DFT results

compound & space group & method & magnetic moment at the Mn site [μ_B] \\
\hline
hexagonal MnCs₆Te₄ & P6₃mc & r2SCAN+rVV10 & 4.43 \\